DFT results

Crystal & Symmetry & Method & Result \\
\hline
fluorite-type PtSn$_{2}$ & - & GGA-PBEsol & C$_{44}$ 23.18 GPa; Poisson's ratio (Voigt–Reuss–Hill average) 0.386; v$_{L}$ (polycrystal) 3.655 km/s; polycrystalline shear wave velocity 1.574 km/s; Debye temperature from elastic wave velocities 187.9 K \\
Nb$_{2}$Ta$_{3}$ & #139 & PET-MAD-S 1.6 (machine-learned potential) & C$_{44}$ 26.93 GPa; Poisson's ratio (Voigt–Reuss–Hill average) 0.404; v$_{L}$ (polycrystal) 3.422 km/s; polycrystalline shear wave velocity 1.376 km/s; Debye temperature from elastic wave velocities 176.4 K \\
C$_{5}$MoTa$_{4}$ & #166 & PET-OMat-S (machine-learned potential) & C$_{44}$ 217.7 GPa; Poisson's ratio (Voigt–Reuss–Hill average) 0.268; v$_{L}$ (polycrystal) 6.467 km/s; polycrystalline shear wave velocity 3.643 km/s; Debye temperature from elastic wave velocities 541.5 K \\
Bi$_{2}$GaIn & #115 & PET-OMat-S (machine-learned potential) & C$_{44}$ 19.07 GPa \\